{"compound": "single N-for-O substitution in an amorphous oxide with cation composition In:Ga:Zn = 2:3:1", "system": "charge -1, as a nitride ion, with N bonded to Ga at 1.83 Å, Ga at 1.84 Å, In at 2.09 Å", "method": "r2SCAN meta-GGA", "remark": "a learned potential made the glass", "largest harmonic vibrational wavenumber with only the defect atoms free to move [cm-1]": 809, "net atomic charge of that N from Bader analysis [e]": -1.57}
{"compound": "single F-for-O substitution in an amorphous oxide with cation composition In:Ga:Zn = 1:1:2", "system": "charge -1, as a fluoride ion, with two electrons trapped near it, with F bonded to Ga at 1.94 Å, In at 2.22 Å", "method": "r2SCAN meta-GGA", "remark": "a learned potential made the glass; the ion has left its site, so it's more like an interstitial near a neutral vacancy", "largest harmonic vibrational wavenumber with only the defect atoms free to move [cm-1]": 404, "net atomic charge of that F from Bader analysis [e]": -0.80}
{"compound": "single F-for-O substitution in an amorphous oxide with cation composition In:Ga:Zn = 2:1:3", "system": "charge -1, as a fluoride ion, with two electrons trapped near it, with F bonded to Zn at 2.02 Å, Zn at 2.08 Å, Zn at 2.19 Å, Ga at 2.32 Å", "method": "r2SCAN meta-GGA", "remark": "a learned potential made the glass", "largest harmonic vibrational wavenumber with only the defect atoms free to move [cm-1]": 344, "net atomic charge of that F from Bader analysis [e]": -0.82}
{"compound": "F on O's site in amorphous In-Ga oxide (In:Ga = 3:1)", "system": "charge -1, as a fluoride ion, with two electrons trapped near it, with F bonded to Ga at 1.84 Å, In at 2.43 Å, In at 2.54 Å", "method": "r2SCAN meta-GGA", "remark": "a learned potential made the glass; in a larger cell the conduction band may take its electrons", "largest harmonic vibrational wavenumber with only the defect atoms free to move [cm-1]": 504, "net atomic charge of that F from Bader analysis [e]": -0.81}
{"compound": "substitutional fluorine impurity (F_O) in an amorphous oxide of In and Zn in the atomic ratio 1:3", "system": "charge +1, as a fluoride ion, with F bonded to Zn at 1.99 Å, Zn at 2.14 Å, In at 2.22 Å", "method": "r2SCAN meta-GGA", "remark": "a learned potential made the glass", "largest harmonic vibrational wavenumber with only the defect atoms free to move [cm-1]": 360, "net atomic charge of that F from Bader analysis [e]": -0.80}
{"compound": "one absorbed water molecule (undissociated or split into a hydroxyl pair) in amorphous InGaZnO4 at a reduced mass density of 5.24 g/cm³", "system": "charge 0, as two hydroxyls, with O bonded to Ga at 1.89 Å, In at 2.20 Å, and O bonded to Zn at 2.11 Å, Zn at 2.12 Å, In at 2.28 Å", "method": "r2SCAN meta-GGA", "remark": "a learned potential made the glass", "largest harmonic vibrational wavenumber with only the defect atoms free to move [cm-1]": 3773, "average net Bader charge on that O [e]": -1.25}
{"compound": "single F-for-O substitution in an amorphous oxide with cation composition In:Ga:Zn = 4:2:3", "system": "charge -1, as a fluoride ion, with two electrons trapped near it, with F bonded to Ga at 1.94 Å, Ga at 1.98 Å, Zn at 2.46 Å", "method": "r2SCAN meta-GGA", "remark": "a learned potential made the glass; in a larger cell the conduction band may take its electrons", "largest harmonic vibrational wavenumber with only the defect atoms free to move [cm-1]": 428, "net atomic charge of that F from Bader analysis [e]": -0.81}
{"compound": "one extra H2O molecule (intact or dissociated into two OH groups) in amorphous In-Ga-Zn-O (In:Ga:Zn = 1:1:4)", "system": "charge 0, as two hydroxyls, with O bonded to Ga at 1.88 Å, Zn at 2.04 Å, Zn at 2.30 Å, and O bonded to Zn at 1.93 Å, Zn at 1.99 Å", "method": "r2SCAN meta-GGA", "remark": "a learned potential made the glass", "largest harmonic vibrational wavenumber with only the defect atoms free to move [cm-1]": 3726, "average net Bader charge on that O [e]": -1.28}
{"compound": "single Cl-for-O substitution in an amorphous oxide with cation composition In:Ga:Zn = 4:1:1", "system": "charge +1, as a chloride ion, with Cl bonded to Zn at 2.42 Å, In at 2.53 Å, In at 2.64 Å, In at 2.85 Å", "method": "r2SCAN meta-GGA", "remark": "a learned potential made the glass", "largest harmonic vibrational wavenumber with only the defect atoms free to move [cm-1]": 280, "net atomic charge of that Cl from Bader analysis [e]": -0.65}
{"compound": "single F-for-O substitution in an amorphous oxide with cation composition In:Ga:Zn = 2:1:2", "system": "charge -1, as a fluoride ion, with two electrons trapped near it, with F bonded to Zn at 2.17 Å, In at 2.23 Å, In at 2.37 Å", "method": "r2SCAN meta-GGA", "remark": "a learned potential made the glass; in a larger cell the conduction band may take its electrons", "largest harmonic vibrational wavenumber with only the defect atoms free to move [cm-1]": 293, "net atomic charge of that F from Bader analysis [e]": -0.80}
{"compound": "single F-for-O substitution in an amorphous oxide with cation composition In:Ga:Zn = 5:1:3", "system": "charge -1, as a fluoride ion, with two electrons trapped near it, with F bonded to In at 2.12 Å, In at 2.19 Å", "method": "r2SCAN meta-GGA", "remark": "a learned potential made the glass; in a larger cell the conduction band may take its electrons", "largest harmonic vibrational wavenumber with only the defect atoms free to move [cm-1]": 393, "net atomic charge of that F from Bader analysis [e]": -0.79}
{"compound": "substitutional fluorine impurity (F_O) in an amorphous oxide of In and Ga in the atomic ratio 2:1", "system": "fluoride-type F with bonds of 2.01 Å to Ga and of 2.15 and 2.32 Å to In, defect in the +1 state", "method": "r2SCAN meta-GGA", "remark": "a learned potential made the glass", "largest harmonic vibrational wavenumber with only the defect atoms free to move [cm-1]": 423, "net atomic charge of that F from Bader analysis [e]": -0.79}
{"compound": "O interstitial in amorphous Ga-Zn-O (Ga:Zn = 2:1)", "system": "charge -2, as an oxide ion, with O bonded to Ga at 1.89 Å, Ga at 1.94 Å, Ga at 2.00 Å", "method": "r2SCAN meta-GGA", "remark": "a learned potential made the glass", "largest harmonic vibrational wavenumber with only the defect atoms free to move [cm-1]": 576, "net atomic charge of that O from Bader analysis [e]": -1.33}
{"compound": "F interstitial in amorphous In-Ga-O (In:Ga = 1:1)", "system": "charge state -1, fluoride ion, F–In bond lengths 2.16 and 2.18 Å", "method": "r2SCAN meta-GGA", "remark": "a learned potential made the glass", "largest harmonic vibrational wavenumber with only the defect atoms free to move [cm-1]": 434, "net atomic charge of that F from Bader analysis [e]": -0.80}
{"compound": "one added water molecule (whole or as two hydroxyls) in amorphous Ga-Zn oxide (Ga:Zn = 5:1)", "system": "charge 0, as two hydroxyls, with O bonded to Ga at 1.91 Å, Zn at 2.08 Å, and O bonded to Ga at 1.95 Å, Zn at 2.08 Å, Ga at 2.09 Å", "method": "r2SCAN meta-GGA", "remark": "a learned potential made the glass", "largest harmonic vibrational wavenumber with only the defect atoms free to move [cm-1]": 3761, "average net Bader charge on that O [e]": -1.27}
{"compound": "single N-for-O substitution in an amorphous oxide with cation composition In:Ga:Zn = 2:1:1", "system": "charge -1, as a nitride ion, with N bonded to Ga at 1.84 Å, Ga at 1.85 Å, Ga at 1.88 Å, Zn at 2.04 Å", "method": "r2SCAN meta-GGA", "remark": "a learned potential made the glass", "largest harmonic vibrational wavenumber with only the defect atoms free to move [cm-1]": 812, "net atomic charge of that N from Bader analysis [e]": -1.64}
{"compound": "single F-for-O substitution in an amorphous oxide with cation composition In:Ga:Zn = 1:3:2", "system": "charge state +1, fluoride ion, F–Ga bond lengths 1.92 and 1.94 Å", "method": "r2SCAN meta-GGA", "remark": "a learned potential made the glass", "largest harmonic vibrational wavenumber with only the defect atoms free to move [cm-1]": 408, "net atomic charge of that F from Bader analysis [e]": -0.78}
{"compound": "Cl on O's site in amorphous In-Ga-Zn oxide (In:Ga:Zn = 5:1:6)", "system": "charge -1, as a chloride ion, with two electrons trapped near it, with Cl bonded to Zn at 2.26 Å, Zn at 2.32 Å, Zn at 2.37 Å, Zn at 2.53 Å", "method": "r2SCAN meta-GGA", "remark": "a learned potential made the glass; in a larger cell the conduction band may take its electrons", "largest harmonic vibrational wavenumber with only the defect atoms free to move [cm-1]": 304, "net atomic charge of that Cl from Bader analysis [e]": -0.64}
{"compound": "F interstitial in amorphous In-Zn-O (In:Zn = 2:1)", "system": "charge state -1, fluoride ion, F–In bond lengths 2.08 and 2.10 Å", "method": "r2SCAN meta-GGA", "remark": "a learned potential made the glass", "largest harmonic vibrational wavenumber with only the defect atoms free to move [cm-1]": 507, "net atomic charge of that F from Bader analysis [e]": -0.80}
{"compound": "F on O's site in amorphous In2O3", "system": "charge -1, as a fluoride ion, with two electrons trapped near it, with F bonded to In at 2.16 Å, In at 2.16 Å", "method": "r2SCAN meta-GGA", "remark": "a learned potential made the glass; the ion has left its site, so it's more like an interstitial near a neutral vacancy; in a larger cell the conduction band may take its electrons", "largest harmonic vibrational wavenumber with only the defect atoms free to move [cm-1]": 423, "net atomic charge of that F from Bader analysis [e]": -0.81}
{"compound": "Cl on O's site in amorphous In-Ga-Zn oxide (In:Ga:Zn = 1:3:6)", "system": "charge -1, as a chloride ion, with two electrons trapped near it, with Cl bonded to Ga at 2.38 Å, Zn at 2.71 Å", "method": "r2SCAN meta-GGA", "remark": "a learned potential made the glass; in a larger cell the conduction band may take its electrons", "largest harmonic vibrational wavenumber with only the defect atoms free to move [cm-1]": 241, "net atomic charge of that Cl from Bader analysis [e]": -0.69}
{"compound": "Cl interstitial in amorphous In-Zn-O (In:Zn = 1:2)", "system": "charge -1, as a chloride ion, with Cl bonded to Zn at 2.26 Å, Zn at 2.63 Å, Zn at 2.83 Å, In at 2.87 Å", "method": "r2SCAN meta-GGA", "remark": "a learned potential made the glass", "largest harmonic vibrational wavenumber with only the defect atoms free to move [cm-1]": 253, "net atomic charge of that Cl from Bader analysis [e]": -0.67}
{"compound": "substitutional chlorine impurity (Cl_O) in an amorphous oxide of Ga and Zn in the atomic ratio 1:2", "system": "charge +1, as a chloride ion, with Cl bonded to Zn at 2.23 Å, Zn at 2.30 Å", "method": "r2SCAN meta-GGA", "remark": "a learned potential made the glass", "largest harmonic vibrational wavenumber with only the defect atoms free to move [cm-1]": 272, "net atomic charge of that Cl from Bader analysis [e]": -0.62}
{"compound": "O at an interstitial site in amorphous In-Ga-Zn oxide (In:Ga:Zn = 1:4:1 at. ratio)", "system": "charge -2, as an oxide ion, with O bonded to Ga at 1.82 Å, Ga at 1.89 Å, Zn at 1.99 Å", "method": "r2SCAN meta-GGA", "remark": "a learned potential made the glass", "largest harmonic vibrational wavenumber with only the defect atoms free to move [cm-1]": 670, "net atomic charge of that O from Bader analysis [e]": -1.31}